PtAu [P4/mmm], 1 + 1 superlattice / GGA-PBEsol (remark: doubtful) / average DOS within approximately ±0.4 eV of the Fermi level: 0.848 states/eV per atom
HfTiPdZn [P4/mmm], 4 + 4 superlattice / GGA-PBEsol / average DOS within approximately ±0.4 eV of the Fermi level: 0.948 states/eV per atom
TiN [P63/mmc] / GGA-PBE / average DOS within approximately ±0.4 eV of the Fermi level: 0.387 states/eV per atom
RuCoZnSi [F-43m] / GGA-PBE / average DOS within approximately ±0.4 eV of the Fermi level: 0.440 states/eV per atom
MnCoPt3Ni3 [Pmm2], 1 + 1 superlattice / revPBE / average DOS within approximately ±0.4 eV of the Fermi level: 1.100 states/eV per atom / spin polarisation in the vicinity of the Fermi level: -39.64 % / maximum local spin moment: 3.622 Bohr magnetons
TiReS2Se2 [P3m1] / r2SCAN+rVV10 / average DOS within approximately ±0.4 eV of the Fermi level: 0.523 states/eV per atom / spin polarisation in the vicinity of the Fermi level: 35.39 % / maximum local spin moment: 0.610 Bohr magnetons
Ta4GeSi7 [Imm2] / MS2 / average DOS within approximately ±0.4 eV of the Fermi level: 0.279 states/eV per atom
Hf4H7O [P-43m] / GGA-PBE / average DOS within approximately ±0.4 eV of the Fermi level: 0.290 states/eV per atom
BaLaAl4 [P6/mmm] / r2SCAN meta-GGA / average DOS within approximately ±0.4 eV of the Fermi level: 0.650 states/eV per atom
Nb6IrAu [Pm-3], 1 + 1 superlattice / vdW-DF-cx / average DOS within approximately ±0.4 eV of the Fermi level: 0.904 states/eV per atom
IrPd [Pmmm], 3 + 3 superlattice / GGA-PBEsol / average DOS within approximately ±0.4 eV of the Fermi level: 1.201 states/eV per atom / Voigt–Reuss–Hill shear modulus: 131.4 GPa / Hill Young's modulus EH: 341.7 GPa / intraband plasma frequency ωp (isotropic average): 6.098 eV / direction-averaged resistivity scaling figure of merit (ρ0λ): 5.887 10⁻¹⁶ Ω m² / ν (Hill average): 0.300
Pt3Sb [I4/mmm] / LDA (VWN) / average DOS within approximately ±0.4 eV of the Fermi level: 0.347 states/eV per atom